Simulation summary

We ran SevenNet-0 (machine-learned potential) on S(C) (site 2 of 2) in rhombohedral TiMoC (R3m) (1 of 8 replaced) and found that its energy of substitution is 0.5 eV. We ran r2SCAN on substitutional vanadium in gamma-Ni (1 of 27 replaced) (remark: doubtful: it includes the strain energy of another functional's geometry) and found that its energy of substitution is -0.6 eV. When In(Na) (site 1 of 2) in C14 Laves phase Na2Ba (P63/mmc) (1 of 24 replaced) is calculated with PET-OMat-S (machine-learned potential), the energy of substitution is -0.6 eV. We ran HSE06 on vanadium at the Ge position in monoclinic GeSi2O6 (C2/c) (1 of 4 replaced) (remark: doubtful: it includes the strain energy of another functional's geometry) and found that its energy of substitution is -2.2 eV. We ran WC on Ga(In) in rhombohedral InSnSb2 (R-3m) (1 of 7 replaced) (remark: doubtful: it includes the strain energy of another functional's geometry) and found that its energy of substitution is 0.2 eV. We ran HSE06 on Ti substituting for Zr in Sc2ZrS3 (P63/mmc) (1 in 6) (remark: doubtful: the cells may differ in a second way, such as a distortion that only some of them made, so their differences needn't come from the stated change) and found that its energy of substitution is 0.8 eV. We ran r²SCAN+rVV10 on W substituting for Pt in PtN2 (Pa-3) (1 in 8) (remark: doubtful: it includes the strain energy of another functional's geometry) and found that its energy of substitution is 1.1 eV. We ran HSE06 on Ti(P) in orthorhombic Ag3PSe4 (Pmn21) (1 of 4 replaced) (remark: doubtful: it includes the strain energy of another functional's geometry) and found that its energy of substitution is -2.0 eV. When N substituting for O (site 4 of 4) in MgO8Cl2 (P21/c) (1 in 32) is calculated with r2SCAN, the energy of substitution is 4.5 eV. We ran r2SCAN on In substituting for Sn in Ni10Sn3 (P63/m) (1 in 6) and found that its energy of substitution is 0.3 eV. When As(Mo) (6-fold site) in tetragonal Mo3B2 (P4/mbm) (1 of 18 replaced) is calculated with PBEsol, the energy of substitution is 3.1 eV. We ran r2SCAN on F(O) (next to 2 Ge) in tetragonal Ba2CuGe2O7 (P-421m) (1 of 28 replaced) and found that its energy of substitution is 0.2 eV.